Simulation summary

Within r²SCAN+SOC, ScZrMn₄ (F4̄3m) is found to have a magnetocrystalline anisotropy coefficient of -0.73 MJ/m³ and a magnetocrystalline anisotropy energy of -0.11 meV per magnetic atom.
AuZn₃ (P6₃/mmc) was studied in r²SCAN, where its Im ε_inter at ħω = 0.5 eV equals 28, its Im ε_inter at ħω = 0.75 eV equals 22, its Im ε_inter at ħω = 1 eV equals 17, its Im ε_inter at ħω = 1.25 eV equals 7.1, its Im ε_inter at ħω = 1.5 eV equals 3.8 and its Im ε_inter at ħω = 2 eV equals 24.
Within r²SCAN, CuNbO3 (C2/m) is found to have an electron effective mass along b of 1.5 mₑ, a conduction-band effective mass at 33° from the a axis of 8.0 mₑ and an electron effective mass along a direction 33° from the reciprocal axis c* of 50 mₑ.
Within r²SCAN, HfNb₃Al₂C₂ (P3m1) is found to have a volume-normalized absorption cross section of a small nanosphere in water (400–700 nm) of 12 μm²/μm³ and a volume-normalized absorption cross section of a small nanosphere in water (700–1350 nm) of 5.2 μm²/μm³.